{"compound": "Tl5Th3", "space_group": "#63", "system": "Au atom occupying a Tl lattice site (AuTl) (site 2 of 3), substitution level 1/20", "method": "MACE-MPA-0 (machine-learned potential)", "substitution energy E_sub [eV]": -0.8}
{"compound": "MoWS2Se2", "space_group": "#187", "system": "Sb atom occupying a Se lattice site (SbSe), substitution level 1/8", "method": "rev-vdW-DF2", "substitution energy E_sub [eV]": 2.1}
{"compound": "Nb3TaN4", "space_group": "#187", "system": "S atom occupying a N lattice site (SN) (next to 6 Nb), substitution level 1/16", "method": "DFT-PBEsol", "substitution energy E_sub [eV]": 2.3}
{"compound": "ZnCdO2", "space_group": "#156", "system": "Al atom occupying a Zn lattice site (AlZn), 1 in every 9, with -2.4% equibiaxial strain parallel to (0001) in the ordered crystal's frame", "method": "DFT-PBEsol", "substitution energy E_sub [eV]": -3.7}
{"compound": "Al3Ga5Se8", "space_group": "#156", "system": "Ge atom occupying an Al lattice site (GeAl) (site 3 of 3), substitution level 1/9", "method": "PET-OMat-S (machine-learned potential)", "remark": "doubtful: it includes the strain energy of another functional's geometry", "substitution energy E_sub [eV]": 1.7}
{"compound": "CaCsCl3", "space_group": "#65", "system": "Cd atom occupying a Ca lattice site (CdCa), 1 in every 6, with -1.5% equibiaxial strain parallel to (110) in the ordered crystal's frame", "method": "DFT-r2SCAN", "remark": "doubtful: it includes the strain energy of another functional's geometry", "substitution energy E_sub [eV]": 4.2}
{"compound": "FeVB2", "space_group": "#38", "system": "Al atom occupying a Fe lattice site (Al_Fe), substitution level 1/7", "method": "SevenNet-l3i5 (machine-learned potential)", "substitution energy E_sub [eV]": 0.6}
{"compound": "LiSrSb", "space_group": "Pnma", "system": "Te substituting for Sb, 1 in 8", "method": "DFT (LDA)", "substitution energy E_sub [eV]": -0.2}
{"compound": "BAl3As4", "space_group": "#38", "system": "Si atom occupying a B lattice site (SiB), substitution level 1/4", "method": "DFT-PBEsol", "substitution energy E_sub [eV]": -0.8}
{"compound": "AlGaO3", "space_group": "#148", "system": "Pb atom occupying a Ga lattice site (PbGa), substitution level 1/8", "method": "DFT-PBE", "remark": "doubtful: it includes the strain energy of another functional's geometry", "substitution energy E_sub [eV]": 4.3}
{"compound": "MoTaS2Se2", "space_group": "#187", "system": "Te atom occupying a Se lattice site (TeSe), substitution level 1/8", "method": "PET-OMat-S (machine-learned potential)", "remark": "doubtful: it includes the strain energy of another functional's geometry", "substitution energy E_sub [eV]": 0.6}
{"compound": "YRbOS", "space_group": "#25", "system": "Te atom occupying a S lattice site (TeS), substitution level 1/8", "method": "MACE-MPA-0 (machine-learned potential)", "substitution energy E_sub [eV]": 1.2}
{"compound": "1T-TaSe2", "space_group": "#164", "system": "In atom occupying a Ta lattice site (InTa), -3% (0001) epitaxial strain, dopant fraction 1/9", "method": "optB88-vdW", "remark": "doubtful: it includes the strain energy of another functional's geometry", "substitution energy E_sub [eV]": 3.2}
{"compound": "MoW2S4Se2", "system": "Sb atom occupying a Se lattice site (SbSe) (next to 2 Mo and 1 W) in a sheet, substitution level 1/6", "method": "DFT-PBEsol", "substitution energy E_sub [eV]": 2.2}
{"compound": "Sr2H3I", "space_group": "#164", "system": "S atom occupying an I lattice site (SI), substitution level 1/4", "method": "DFT-PBE", "remark": "doubtful", "substitution energy E_sub [eV]": 1.0}
{"compound": "CsHClF", "space_group": "Ima2", "system": "S substituting for Cl, 1 in 8", "method": "SevenNet-l3i5 (machine-learned potential)", "remark": "doubtful: it relaxed to a cell whose proportions differ from the given one's by over 8%", "substitution energy E_sub [eV]": 2.3}
{"compound": "W3TaSi8", "space_group": "#69", "system": "As atom occupying a Si lattice site (AsSi) (next to 5 Si and 5 W), substitution level 1/16", "method": "DFT-PBE", "substitution energy E_sub [eV]": 0.9}
{"compound": "MoTiTe4", "space_group": "#187", "system": "Bi atom occupying a Mo lattice site (BiMo), substitution level 1/4", "method": "PET-OMat-S (machine-learned potential)", "remark": "doubtful: it includes the strain energy of another functional's geometry", "substitution energy E_sub [eV]": 2.4}
{"compound": "PdPtSi2", "space_group": "#31", "system": "Zn atom occupying a Si lattice site (ZnSi) (site 1 of 2), substitution level 1/16", "method": "optB88-vdW", "remark": "doubtful: it includes the strain energy of another functional's geometry", "substitution energy E_sub [eV]": -0.6}
{"compound": "LiCl", "space_group": "P3m1", "system": "Se substituting for Cl, 1 in 18", "method": "MACE-MPA-0 (machine-learned potential)", "substitution energy E_sub [eV]": 3.3}
{"compound": "ZnAg6Si", "space_group": "#25", "system": "In atom occupying a Zn lattice site (InZn), substitution level 1/4", "method": "DFT-r2SCAN", "substitution energy E_sub [eV]": 0.0}
{"compound": "SnIn2Ag3", "space_group": "#123", "system": "Cd atom occupying an In lattice site (CdIn), substitution level 1/8", "method": "PET-MAD-S 1.6 (machine-learned potential)", "substitution energy E_sub [eV]": -0.1}
{"compound": "InZn2Sc3O8", "space_group": "#8", "system": "Ti atom occupying a Sc lattice site (TiSc) (site 3 of 3), substitution level 1/6", "method": "DFT-PBEsol", "substitution energy E_sub [eV]": 1.4}
{"compound": "LiSbTe2", "space_group": "P-421m", "system": "Br substituting for Te, 1 in 16", "method": "DFT (LDA)", "remark": "doubtful: it includes the strain energy of another functional's geometry", "substitution energy E_sub [eV]": -1.0}
{"compound": "cobalt blue (Al2CoO4)", "system": "Au atom occupying a Co lattice site (AuCo), substitution level 1/4", "method": "vdW-DF", "remark": "doubtful: it includes the strain energy of another functional's geometry", "substitution energy E_sub [eV]": 3.8}
{"compound": "WGeSi", "space_group": "Amm2", "system": "Bi substituting for Ge (next to 5 Ge and 5 W), 1 in 8", "method": "DFT-r2SCAN", "substitution energy E_sub [eV]": 3.0}
{"compound": "cubic RhSi", "space_group": "#198", "system": "Sb atom occupying a Si lattice site (SbSi), substitution level 1/16", "method": "DFT-PBEsol", "remark": "doubtful: it includes the strain energy of another functional's geometry", "substitution energy E_sub [eV]": 2.2}
{"compound": "GaAlSbBi", "space_group": "#156", "system": "Zn atom occupying a Ga lattice site (ZnGa), 1 in every 9, with +0.75% equibiaxial strain parallel to (0001) in the ordered crystal's frame", "method": "PBE+D3", "remark": "doubtful: it includes the strain energy of another functional's geometry", "substitution energy E_sub [eV]": 0.4}
{"compound": "InGaAs2", "space_group": "Amm2", "system": "Zn substituting for Ga (site 1 of 2), 1 in 8", "method": "PBE+D3", "remark": "doubtful: it includes the strain energy of another functional's geometry", "substitution energy E_sub [eV]": 0.9}
{"compound": "Ta3VO10", "space_group": "Amm2", "system": "Hf substituting for Ta (site 3 of 3), 1 in 9", "method": "DFT-r2SCAN", "remark": "doubtful", "substitution energy E_sub [eV]": 0.7}
{"compound": "AlGaPAs", "space_group": "#160", "system": "Ge atom occupying an Al lattice site (GeAl), substitution level 1/7", "method": "DFT (LDA)", "remark": "doubtful: it includes the strain energy of another functional's geometry", "substitution energy E_sub [eV]": 1.8}
{"compound": "W2Mo2S7Te", "space_group": "P3m1", "system": "N substituting for S (site 5 of 7), 1 in 21", "method": "DFT-r2SCAN", "remark": "doubtful: it includes the strain energy of another functional's geometry", "substitution energy E_sub [eV]": 1.6}